Calculated properties

Compound  Space group  System  Method  Remark  Result
monoclinic hafnia  P2_1/c, monoclinic  Pd replacing Hf, N↑ − N↓ equivalent to 1 μB at q = -1 and 0 μB at q = -2, higher-lying local minimum at q = -1  hybrid DFT (HSE06)  the host also self-traps holes; such energies were too low in their lab check  E_em^vert (h⁺ capture, initial q = -2) 0.98 eV; optical ionization energy (vertical) for hole detrapping from charge -1 3.67 eV
underdense amorphous InGaZnO4 of density 5.24 g/cm³  -  O atom (bonded to 3 In and 1 Zn at 2.03 to 2.29 Å), defect-free, melt-quenched sample 6  r2SCAN with semicore states  such values missed their lab check; a learned potential made the glass  C_Q(¹⁷O) -2.64 MHz
isolated neutral O–Lu atom pair  -  lowest-lying state found, central collision (b = 0), energy in the centre-of-mass frame  scalar-relativistic CCSD(T)  not checked against measurements  minimum internuclear distance at a collision energy of 1000 eV 0.471 Å; minimum internuclear distance at a collision energy of 3000 eV 0.3206 Å
the reaction SiHF* → SiH* + F* on Mo(321)  -  -  rev-vdW-DF2  not checked against measurements  energy of reaction with all species adsorbed separately -0.52 eV
wurtzite GaN with 16.7% Y on the cation sublattice  -  (0001) layer under equibiaxial strain of -2%, one Ga40Y8N48 special quasi-random cell, domain-wall-free polarity inversion through the h-BN-like layered structure  r2SCAN+rVV10  -  spontaneous polarization P_s (half the switched charge along c) 130.3 μC/cm²; mean displacement of the anion sublattice relative to the cation sublattice 1.334 Å; effective charge of an anion over its travel -2.91 e
a regular O atom near the interface of amorphous Al2O3 on amorphous InGaZnO4  -  5.1 Å into the amorphous Al2O3 from interface 2, total charge +1, reaction: O-H → H on another O, sought towards the channel's middle  hybrid DFT (HSE06)  one path at one site in one model; not checked against measurements  forward reaction barrier 0.21 eV; E_TS − E_FS 1.12 eV; energy of the final state relative to the initial state -0.91 eV
single Cr atom on free-standing monolayer 1H-TaS2 with one S of the top layer substituted by O  -  landing site for approach from below  rev-vdW-DF2  the spin state depends on the k-mesh  Hirshfeld-partitioned spin magnetization on Cr 2.59 μB; net magnetic moment (spin) 2.61 μB
gaseous AsOCl3⁺  -  doublet, cation of: trichlorooxoarsenic  ωB97X-D3(BJ)  -  Hirshfeld charge on As 0.60 e; Hirshfeld charge on O -0.03 e; minimum Hirshfeld atomic charge q(Cl) 0.14 e; highest Hirshfeld charge on any Cl atom 0.15 e; Hirshfeld spin population on the As atom 0.04; Hirshfeld spin population on the O atom 0.91
clean Al(111) surface after uptake of 4.8 H atoms/nm²  -  removal of one surface atom as AlH3(g), A = 0.83 nm² per surface cell  rev-vdW-DF2//r2SCAN+rVV10  not checked against measurements; a rebuilt layer, which a real surface needn't reach; an upper bound  removal energy at the easiest site found, with any ligands taken from the surface 1.25 eV
AlOF (amorphous)  -  ligand transfer F* + HCl → Cl* + HF, which hands Cl to a top Al atom (originally bonded to 4 F and 2 O), A = 1.39 nm² per surface cell  r2SCAN+rVV10  this method missed its lab check on barriers; a higher saddle may lie on the way; one site of one small amorphous model; the barrier may be largely the molecule's release from another site; the saddle may be that of another motion; the starting site has a lower form  activation energy from the adsorbed state 0.89 eV; E_TS relative to the separated reactants 0.19 eV; E_TS − E_intermediate for the reverse step 0.57 eV; overall activation barrier including product desorption (maximum energy increase from any state to a subsequent one) 1.03 eV
amorphous SiO2 with 4.1 OH per nm²  -  reaction O-SiH2(NEt2)* → O-SiH2(NHEt)* + CH2=CH2 (alkene elimination; following O-H* + SiH2(NEt2)2 → O-SiH2(NEt2)* + HNEt2; the grafted Si is bonded to one O of the surface), 1.45 nm² cell  transition-state theory on HSE06-D3(BJ)//r2SCAN+rVV10  not checked against measurements; one patch of a glass that a learned potential made  base-10 logarithm of the barrier-crossing rate constant in s⁻¹ at 100 °C -14.0; base-10 logarithm of the barrier-crossing rate constant in s⁻¹ at 200 °C -8.3; base-10 logarithm of the barrier-crossing rate constant in s⁻¹ at 300 °C -4.5; base-10 logarithm of the barrier-crossing rate constant in s⁻¹ at 400 °C -1.9
gas-phase dissociative electron attachment e⁻ + HfMeCl → HfCl⁻ + CH3  -  -  PBE0-D3(BJ)//ωB97X-D3(BJ)  not checked against measurements  thermodynamic threshold (T = 0 K) 2.61 eV